| compound | symmetry | method | result |
|---|---|---|---|
| YbAuIn$_2$ | Cmcm | r²SCAN | Au–In nearest-neighbor distance 2.82 Å; Yb–Au nearest-neighbor distance 3.09 Å |
| BaNi$_4$Sb$_{12}$ | Im$\bar{3}$ | r²SCAN | Ni–Sb nearest-neighbor distance 2.61 Å; Ba–Sb nearest-neighbor distance 3.53 Å |
| Ca$_2$YAl$_9$ | R$\bar{3}$m | r²SCAN | smallest aluminum–aluminum separation d$_{min}$ 2.68 Å; Ca–Al nearest-neighbor distance 3.22 Å; Y–Al nearest-neighbor distance 3.22 Å |
| Sc$_6$SnBi$_2$Te$_3$ | C2/m | r2SCAN+rVV10 | Sc–Sn nearest-neighbor distance 2.86 Å; Sc–Bi nearest-neighbor distance 2.94 Å; Sc–Te nearest-neighbor distance 2.96 Å |